Formula, Space group, System, Functional, Result
trigonal Al2B2N3As, P3m1, -, PBEsol, formation energy -0.72 eV/atom
tetragonal BiNbO4, P-4m2, -, r2SCAN, lowest optical phonon at the zone centre (negative if imaginary) -218.4 cm⁻¹
triclinic K3Mn2FeO6, P-1, -, PBE+U, formation energy -1.88 eV/atom
tetragonal Sr2ZrRuO6, I4/m, "-2.4% biaxial strain in the (100) plane, other dimensions held", PBEsol, net magnetic moment 0.20 μB/atom
trigonal HgZn5S6, P3m1, -, LDA (VWN), hole mass (harmonic mean over directions) 0.432 m_e
monoclinic Ge2Si, Pm, -, PW91, volume 22.7 Å³/atom
orthorhombic CdZnSeTe, Pmm2, -1% biaxial strain in the (001) plane, Stillinger-Weber (force field), "energy relative to the unstrained cell 1.323 meV/atom; mean in-plane stress, positive in tension -0.769 GPa"
tetragonal HfZr3N4, P4/mmm, -, SevenNet-l3i5 (machine-learned potential), lowest optical phonon at the zone centre (negative if imaginary) 99.64 cm⁻¹